crystal  symmetry  theory  result
AgPtAuF6  P-31c  DFT (r2SCAN)  avg. Bader vol. (Ag) 20.1 Å3; avg. Bader vol. (Pt) 12.6 Å3; avg. Bader vol. (Au) 23.3 Å3; avg. Bader vol. (F) 12.7 Å3
Mg2ScPaS6  R3, #146  DFT (r2SCAN)  avg. Bader vol. (Mg) 5.9 Å3; avg. Bader vol. (Sc) 10.3 Å3; avg. Bader vol. (Pa) 18.6 Å3; avg. Bader vol. (S) 29.9 Å3
C18H22N2O10  P-1  r2SCAN+rVV10  avg. Bader vol. (C) 9.1 Å3; avg. Bader vol. (H) 3.8 Å3; avg. Bader vol. (O) 16.6 Å3; avg. Bader vol. (N) 15.5 Å3
C6H4Br2S3  P21/c  r2SCAN+rVV10  avg. Bader vol. (C) 9.8 Å3; avg. Bader vol. (H) 6.1 Å3; avg. Bader vol. (S) 24.5 Å3; avg. Bader vol. (Br) 34.6 Å3
Mg2Ag8Ga  C2/m  DFT (r2SCAN)  avg. Bader vol. (Mg) 6.3 Å3; avg. Bader vol. (Ag) 20.3 Å3; avg. Bader vol. (Ga) 15.7 Å3
Fr2U3S8  C2/m, #12  r2SCAN+rVV10  avg. Bader vol. (Fr) 44.2 Å3; avg. Bader vol. (U) 19.1 Å3; avg. Bader vol. (S) 34.2 Å3
NaHg2InS4  I-42m, #121  r2SCAN+rVV10  avg. Bader vol. (Na) 9.8 Å3; avg. Bader vol. (Hg) 26.0 Å3; avg. Bader vol. (In) 19.0 Å3; avg. Bader vol. (S) 31.5 Å3
ScZr6Fe2  C2/m, #12  DFT (r2SCAN)  avg. Bader vol. (Sc) 13.3 Å3; avg. Bader vol. (Zr) 20.7 Å3; avg. Bader vol. (Fe) 22.9 Å3
FeNi2Cu  Pmmm, #47  DFT (r2SCAN)  avg. Bader vol. (Fe) 10.5 Å3; avg. Bader vol. (Ni) 11.4 Å3; avg. Bader vol. (Cu) 11.0 Å3
Y2TiRh2  C2/c  DFT (r2SCAN)  avg. Bader vol. (Y) 16.8 Å3; avg. Bader vol. (Ti) 15.3 Å3; avg. Bader vol. (Rh) 27.8 Å3
CaPd3V4O12  R-3, #148  r2SCAN+U  avg. Bader vol. (Ca) 10.7 Å3; avg. Bader vol. (Pd) 13.6 Å3; avg. Bader vol. (V) 6.9 Å3; avg. Bader vol. (O) 10.4 Å3
TaNb2Sn  Ama2, #40  DFT (r2SCAN)  avg. Bader vol. (Ta) 18.3 Å3; avg. Bader vol. (Nb) 17.1 Å3; avg. Bader vol. (Sn) 21.9 Å3
PtAg5Zn6  Immm, #71  DFT (r2SCAN)  avg. Bader vol. (Pt) 20.5 Å3; avg. Bader vol. (Ag) 17.6 Å3; avg. Bader vol. (Zn) 12.5 Å3
Nb6Ru5Ir  Cm, #8  DFT (r2SCAN)  avg. Bader vol. (Nb) 13.2 Å3; avg. Bader vol. (Ru) 18.1 Å3; avg. Bader vol. (Ir) 20.5 Å3
MgIrZnSi  P-3m1, #164  DFT (r2SCAN)  avg. Bader vol. (Mg) 5.9 Å3; avg. Bader vol. (Ir) 29.8 Å3; avg. Bader vol. (Zn) 12.8 Å3; avg. Bader vol. (Si) 13.9 Å3
Co6AlGe  P4/mmm, #123  DFT (r2SCAN)  avg. Bader vol. (Co) 12.0 Å3; avg. Bader vol. (Al) 5.4 Å3; avg. Bader vol. (Ge) 12.8 Å3